First-principles data

Compound  System  Method  Remark  Charge state stable throughout the band gap of amorphous In3GaZn2O8 [e]
interstitial H near the interface of amorphous Al2O3 on amorphous In3GaZn2O8  3.3 Å into the amorphous In3GaZn2O8 from interface 2, bonded to 1 O at charge +1, bonded to 1 In + 1 Zn at charge -1  r2SCAN  one site in one model; shallow levels aren't counted  1